| Formula | Functional | dTS(ad–Ru), shortest, lowest-barrier hop [Å] | Perpendicular height at the transition state for the most favourable hop, referenced to the clean surface's highest atom [Å] | Bader charge at the transition state of the lowest-barrier hop [e] | Absolute Hirshfeld spin moment of the adatom at the saddle point of the easiest hop [μ_B] |
|---|---|---|---|---|---|
| a single Cu adatom on Ru(10-10) | PBEsol | 2.33 | 1.54 | 0.06 | 0.00 |